DFT results

We ran r2SCAN on HSE06 geometries on a substitutional C impurity at the Si site next to the Si vacancy in β-Si<sub>3</sub>N<sub>4</sub> [P6<sub>3</sub>/m, No. 176] (charge 0, spin 1, about C1 symmetry, nucleus: N with 1 N at 1.37 Å and 2 Si at 1.84 to 1.85 Å, 3.71 Å from the atom with the most spin) (remark: the ground state is unsure; in a test radical the isotropic part was over 25% off the all-electron value) and found that its ¹⁴N Fermi contact hyperfine constant is 19.4 MHz and its axial part b of the ¹⁴N hyperfine interaction (A∥ = a<sub>iso</sub> + 2b) is 11.1 MHz.